DFT results

Task: estimate the HSE06 result for scheelite-type YAsO4.
Answer: calculated bandgap energy 5.80 eV

Task: estimate the rigid-ion Morse (force field) result for ordered BaZr0.5Ti0.5O3 (Pmm2, No. 25) (-3% (001) biaxial strain, out-of-plane dimension fixed) (remark: doubtful).
Answer: elastic strain energy 36.22 meV atom⁻¹ and average in-plane normal stress (+ tensile, − compressive) -15.27 GPa

Q: What does rVV10 give for AlBN2 (Pmm2) (remark: doubtful)?
A: The reciprocal of the direction-averaged inverse hole effective mass is 2.058 m_0.

Q: What does MACE-MPA-0+D3(BJ) (machine-learned potential) give for ordered YSc0.5In0.5N2 (R3m, No. 160)?
A: The formation energy from the elements is -1.40 eV per atom.

Q: What does r2SCAN give for TaMnRuAl (F-43m)?
A: The net magnetic moment μ is 0.25 μ_B/atom.

Task: estimate the PBE+D3(BJ) result for Mg3ZnO4 (Cmmm) (-2.4% uniaxial strain along [010], other dimensions held).
Answer: calculated smallest direct gap 3.350 eV

Task: estimate the PBE+D3(BJ) result for ordered AlSe0.5S0.5 (P-6m2, No. 187) ((0001)-plane biaxial strain: +0.8%).
Answer: relative change in the (0001) interplanar spacing -0.401 %

Task: estimate the LDA result for Pd2AgRu intermetallic (Fm-3m, No. 225).
Answer: density of states N(E) averaged over approximately E_F ± 0.2 eV 1.214 states/eV per atom, average Fermi velocity 2.265 10⁵ m/s, spin polarization ratio near the Fermi energy -23.97 % and largest atomic spin magnetic moment 1.495 Bohr magnetons

Task: estimate the PBE result for the hafnium vanadium nitride Hf3VN4 (Imm2, No. 44).
Answer: density of states N(E) averaged over approximately E_F ± 0.2 eV 0.428 states/eV per atom

Task: estimate the PBE result for a nanosheet of tungsten hafnium sulfide WHfS4.
Answer: WF 6.02 eV

Q: What does PBEsol give for the cadmium mercury zinc selenide CdHgZnSe3 (Imm2, No. 44)?
A: The cell volume per atom is 26.3 A^3/atom.

Task: estimate the PBE+D3(BJ) result for BiSb3Te6 (R3m) (-2.4% uniaxial strain along [1-100]).
Answer: unit-cell parameter a 4.231 Å, c-axis length 60.47 Å, density 7.011 g/cm³, average nearest-neighbor distance 3.031 Å, shortest Sb–X distance (X in the first shell) 2.989 Å and longest Sb bond length in the first coordination shell 3.151 Å